First-principles data

K2Fe4O7 in P-31m, #162 by r²SCAN+U fit to orders => spin-wave bandwidth (total-energy mapping method) 128 meV, Weiss temperature θ from a fit to spin-configuration energies -1116 K, magnon velocity from energy mapping 28.6 km s⁻¹, mean-field T_N from exchange constants fitted to magnetic orderings 1062 K
double perovskite bismuth nickel manganese oxide in P2_1/c, #14 by r²SCAN+U fit to orders => spin-wave bandwidth (total-energy mapping method) 99 meV, Weiss temperature θ from a fit to spin-configuration energies 200 K, spin-wave stiffness D from energy mapping 89 meV Å² [lab value: Bi2NiMnO6 (monoclinic double perovskite, C2): Curie-Weiss temperature = 140 K (ceramic, approximate, at 10 kOe)]
cesium tetrafluoromanganate(II) in I4/mmm, #139 by r²SCAN+U fit to orders => spin-wave bandwidth (total-energy mapping method) 7 meV, Weiss temperature θ from a fit to spin-configuration energies -69 K, magnon velocity from energy mapping 3.2 km s⁻¹, mean-field T_N from exchange constants fitted to magnetic orderings 67 K
CsFeF4 in P4/mmm, #123 by r²SCAN+U fit to orders => spin-wave bandwidth (total-energy mapping method) 42 meV, Weiss temperature θ from a fit to spin-configuration energies -424 K, magnon velocity from energy mapping 17.5 km s⁻¹, mean-field T_N from exchange constants fitted to magnetic orderings 406 K [lab value: CsFeF4 (α): Curie-Weiss temperature = -390 K (high-temperature fit)]
CoFeF6 in P2_1/c, #14 by r²SCAN+U fit to orders => spin-wave bandwidth (total-energy mapping method) 77 meV, Weiss temperature θ from a fit to spin-configuration energies -568 K, magnon velocity from energy mapping 21.5 km s⁻¹, mean-field T_N from exchange constants fitted to magnetic orderings 551 K
Ni(OH)2 in P-3m1 by r²SCAN+U+rVV10 fit to orders => spin-wave bandwidth (total-energy mapping method) 11 meV, Weiss temperature θ from a fit to spin-configuration energies 16 K, magnon velocity from energy mapping 0.9 km s⁻¹ [lab value: Curie-Weiss temperature = 36 K (Curie-Weiss fit 90-300 K)]
AgNiF3 in R-3c, #167 by r²SCAN+U fit to orders => spin-wave bandwidth (total-energy mapping method) 51 meV, Weiss temperature θ from a fit to spin-configuration energies -208 K, magnon velocity from energy mapping 17.8 km s⁻¹, mean-field T_N from exchange constants fitted to magnetic orderings 199 K
Tl2CrBr4 in Cmce, #64 by r²SCAN+rVV10 fit to orders => spin-wave bandwidth (total-energy mapping method) 185 meV, Weiss temperature θ from a fit to spin-configuration energies 717 K
Mn2VO6 in P4_2/mnm, #136, transition: Curie by r²SCAN+U fit to orders => spin-wave bandwidth (total-energy mapping method) 319 meV, spin-wave stiffness D from energy mapping 66 meV Å²
Fe2OF3 in P21 by r²SCAN+U fit to orders => spin-wave bandwidth (total-energy mapping method) 88 meV, Weiss temperature θ from a fit to spin-configuration energies -561 K, magnon velocity from energy mapping 12.4 km s⁻¹, mean-field T_N from exchange constants fitted to magnetic orderings 707 K
Cr2OCl2 in C2/m, #12 by r²SCAN+U fit to orders => spin-wave bandwidth (total-energy mapping method) 87 meV, Weiss temperature θ from a fit to spin-configuration energies -823 K, magnon velocity from energy mapping 21.6 km s⁻¹, mean-field T_N from exchange constants fitted to magnetic orderings 532 K
Cs2CoCl5 in P4/mmm, #123 by r²SCAN+U+rVV10 fit to orders => spin-wave bandwidth (total-energy mapping method) 53 meV, Weiss temperature θ from a fit to spin-configuration energies -205 K, magnon velocity from energy mapping 40.1 km s⁻¹
TiWO4 in I41md by r²SCAN+U fit to orders => spin-wave bandwidth (total-energy mapping method) 139 meV, Weiss temperature θ from a fit to spin-configuration energies 228 K
cobalt(II) hydroxide in C2/m, #12 by r²SCAN+U+rVV10 fit to orders => spin-wave bandwidth (total-energy mapping method) 7 meV, Weiss temperature θ from a fit to spin-configuration energies 18 K, magnon velocity from energy mapping 0.7 km s⁻¹
Mn3Pd2F10 in P4_2/mnm, #136 by r²SCAN+U fit to orders => spin-wave bandwidth (total-energy mapping method) 84 meV, Weiss temperature θ from a fit to spin-configuration energies -220 K, magnon velocity from energy mapping 3.8 km s⁻¹, mean-field T_N from exchange constants fitted to magnetic orderings 311 K
Ba3Fe2O7 in Cmce by r²SCAN+U fit to orders => spin-wave bandwidth (total-energy mapping method) 143 meV, Weiss temperature θ from a fit to spin-configuration energies 528 K